Compound  Space group  Functional  Result
Zn6NiMn  #123  DFT-r2SCAN  closest Zn–Zn contact distance 2.59 Å; distance between the nearest nickel and zinc atoms 2.62 Å; distance between the nearest manganese and zinc atoms 2.66 Å
GaCu2Ti3  #123  DFT-r2SCAN  distance between the nearest titanium and copper atoms 2.69 Å; closest Ga–Ga contact distance 2.79 Å
C14H15NO6  #2  r²SCAN+rVV10  distance between the nearest carbon and hydrogen atoms 1.08 Å; distance between the nearest carbon and oxygen atoms 1.21 Å; distance between the nearest oxygen and nitrogen atoms 1.23 Å; closest C–C contact distance 1.34 Å
Fe3Ho2Si5  #128  DFT-r2SCAN  distance between the nearest iron and silicon atoms 2.30 Å; distance between the nearest holmium and silicon atoms 2.74 Å
MgB2S4O16  #15  DFT-r2SCAN  distance between the nearest sulfur and oxygen atoms 1.42 Å; distance between the nearest boron and oxygen atoms 1.45 Å; distance between the nearest magnesium and oxygen atoms 2.03 Å
RhPrBa3O6  #167  DFT-r2SCAN  distance between the nearest rhodium and oxygen atoms 2.12 Å; distance between the nearest praseodymium and oxygen atoms 2.39 Å; distance between the nearest barium and oxygen atoms 2.72 Å
BiHgI  C2/m  r²SCAN+rVV10  distance between the nearest bismuth and mercury atoms 2.79 Å; distance between the nearest mercury and iodine atoms 2.99 Å
Sn4Ag3MgCa2  #115  DFT-r2SCAN  distance between the nearest silver and tin atoms 2.67 Å; distance between the nearest magnesium and tin atoms 2.85 Å; distance between the nearest calcium and tin atoms 3.39 Å
SrCs2Br4  #64  r²SCAN+rVV10  distance between the nearest strontium and bromine atoms 2.97 Å; distance between the nearest cesium and bromine atoms 3.52 Å
Sc2Te3  R-3c  r²SCAN+rVV10  distance between the nearest scandium and tellurium atoms 2.90 Å
Al2MoTi3  #164  DFT-r2SCAN  distance between the nearest titanium and aluminum atoms 2.66 Å; distance between the nearest titanium and molybdenum atoms 2.76 Å
Ag2BaF6  #162  DFT-r2SCAN  distance between the nearest silver and fluorine atoms 2.21 Å; distance between the nearest barium and fluorine atoms 2.63 Å
AlAu2Ag5  #55  DFT-r2SCAN  distance between the nearest gold and aluminum atoms 2.71 Å; closest Ag–Ag contact distance 2.82 Å
Hg3Tl4S2  C2/m  r²SCAN+rVV10  distance between the nearest thallium and sulfur atoms 2.87 Å; closest Hg–Hg contact distance 3.05 Å; distance between the nearest mercury and thallium atoms 3.06 Å
ReCdO4Cl  #12  DFT-r2SCAN  distance between the nearest rhenium and oxygen atoms 1.72 Å; distance between the nearest cadmium and oxygen atoms 2.31 Å; distance between the nearest cadmium and chlorine atoms 2.52 Å
V3K5Br12  #189  r²SCAN+U+rVV10  distance between the nearest vanadium and bromine atoms 2.60 Å; distance between the nearest potassium and bromine atoms 3.20 Å
CaYRu2In4  Amm2  DFT-r2SCAN  distance between the nearest ruthenium and indium atoms 2.74 Å; distance between the nearest calcium and ruthenium atoms 2.91 Å; distance between the nearest yttrium and ruthenium atoms 2.93 Å
CsPrSe2O8  #147  DFT-r2SCAN  distance between the nearest selenium and oxygen atoms 1.62 Å; distance between the nearest praseodymium and oxygen atoms 2.38 Å; distance between the nearest cesium and oxygen atoms 3.33 Å
IrCo  #123  DFT-r2SCAN  distance between the nearest cobalt and iridium atoms 2.59 Å
TiRaO3  #221  DFT-r2SCAN  distance between the nearest titanium and oxygen atoms 2.03 Å; distance between the nearest radium and oxygen atoms 2.86 Å
Bi2ZrCs2  #72  r²SCAN+rVV10  distance between the nearest zirconium and bismuth atoms 2.89 Å; distance between the nearest cesium and bismuth atoms 3.90 Å
RuNiSi  #62  DFT-r2SCAN  distance between the nearest nickel and silicon atoms 2.26 Å; distance between the nearest ruthenium and silicon atoms 2.44 Å
Rb3Ca2Br3Cl4  Immm  r²SCAN+rVV10  distance between the nearest calcium and chlorine atoms 2.65 Å; distance between the nearest calcium and bromine atoms 2.81 Å; distance between the nearest rubidium and chlorine atoms 3.18 Å; distance between the nearest rubidium and bromine atoms 3.56 Å
SrRb2F4  #61  DFT-r2SCAN  distance between the nearest strontium and fluorine atoms 2.39 Å; distance between the nearest rubidium and fluorine atoms 2.70 Å
ZnIr4La2Si3  #115  DFT-r2SCAN  distance between the nearest iridium and silicon atoms 2.42 Å; distance between the nearest iridium and zinc atoms 2.50 Å; distance between the nearest lanthanum and iridium atoms 3.16 Å
C15H17FN2O2  #2  r²SCAN+rVV10  distance between the nearest carbon and hydrogen atoms 1.08 Å; distance between the nearest carbon and oxygen atoms 1.22 Å; distance between the nearest carbon and nitrogen atoms 1.29 Å; distance between the nearest carbon and fluorine atoms 1.35 Å; closest C–C contact distance 1.38 Å
Au9PtPd2  #123  DFT-r2SCAN  closest Au–Au contact distance 2.87 Å; distance between the nearest palladium and gold atoms 2.87 Å; distance between the nearest platinum and gold atoms 2.88 Å
TaNi2P  Pnma  DFT-r2SCAN  distance between the nearest nickel and phosphorus atoms 2.23 Å; distance between the nearest tantalum and phosphorus atoms 2.55 Å
AlIr2TaCa  #119  DFT-r2SCAN  distance between the nearest iridium and aluminum atoms 2.56 Å; distance between the nearest tantalum and iridium atoms 2.56 Å; distance between the nearest calcium and iridium atoms 3.21 Å
K3NpO4(OH)2  Pccn  DFT-r2SCAN  distance between the nearest oxygen and hydrogen atoms 0.97 Å; distance between the nearest neptunium and oxygen atoms 1.90 Å; distance between the nearest potassium and oxygen atoms 2.71 Å
RbFeHfS3  P-1  DFT-r2SCAN  distance between the nearest iron and sulfur atoms 2.32 Å; distance between the nearest hafnium and sulfur atoms 2.53 Å; distance between the nearest rubidium and sulfur atoms 3.29 Å
AlZnAu2Mg  #156  DFT-r2SCAN  distance between the nearest gold and aluminum atoms 2.51 Å; distance between the nearest gold and zinc atoms 2.53 Å; distance between the nearest magnesium and gold atoms 2.70 Å